Within DFT (r2SCAN), Eu2Ag6AlGa3 (space group P-6m2, hexagonal) is found to have a bulk modulus of 73 GPa.

Within PET-MAD-S 1.6 (machine-learned potential), HfSn3S6Se2 (space group R-3m, rhombohedral) is found to have a bulk modulus of 43 GPa.

Cu2CaSnSe3S (space group Cm, monoclinic) was studied in DFT-PBEsol, where its bulk modulus equals 57 GPa.

BaCoCuP2 (space group I-4m2) was studied in SevenNet-l3i5 (machine-learned potential), where its bulk modulus equals 82 GPa.